First-principles data

## KCuMoN2 [P-4m2], -1.5% uniaxial strain along [100], other dimensions held
vdW-DF2 results
DOS near EF (about ±0.2 eV): 0.632 states/eV per atom
strain energy: 1.535 meV per atom
axial stress under uniaxial loading (tensile positive): -2.081 GPa

## Ir5Ni3Ge4 [Pmm2]
vdW-DF results
DOS near EF (about ±0.4 eV): 0.581 states/eV per atom